Computed values

Compound & Space group & Theory & Result \\
\hline
Ag$_{3}$Sc$_{3}$HfS$_{8}$ & #12 & DFT-r2SCAN & hydrostatic bulk modulus 10.1 GPa \\
CoNiZn$_{4}$ & #65 & DFT-r2SCAN & hydrostatic bulk modulus 94.2 GPa \\
TiVMn$_{2}$ & #225 & DFT-r2SCAN & hydrostatic bulk modulus 63.8 GPa \\
Ba$_{2}$GaBi$_{5}$ & #107 & r²SCAN+rVV10 & hydrostatic bulk modulus 24.2 GPa; universal anisotropy index 1.7 \\
Cu3WTe4 & P-43m & r²SCAN+rVV10 & hydrostatic bulk modulus 26.5 GPa \\